Calculations on an In atom (with a share of the trapped electrons; neighbours O at 2.12, 2.15, 2.30 and 2.31 Å; nearest metal Zn at 2.66 Å; 1.88 Å from the defect) at an O vacancy holding one H (charge -1; as H on metal; the missing O was bonded to 2 In, 1 Ga and 1 Zn; nearest metals In at 1.9 Å, Ga at 1.9 Å, Zn at 2.0 Å, In at 2.7 Å and Ga at 3.6 Å) in amorphous InGaZnO4 (cooled at 270 K/ps) with r2SCAN (remark: a learned potential made the glass; it may ionize in a larger cell; metals trap two of the electrons, and in HSE06 such forms are almost never as stable as charge +1) yield a gain of s electrons in the atom's sphere (relative to the same atom without the defect) of 0.17.